Computed values

We ran DFT (PBE) on the (010) surface of GaTaO4 in Pmc21 (5.0 Å film) and found that its electron affinity (EA) is 4.50 eV.